Calculations on a sulfur dopant on a bromine site in a sheet of LaBrI2 (1 in every 8 substituted) with HISS yield an electron affinity of 5.29 eV.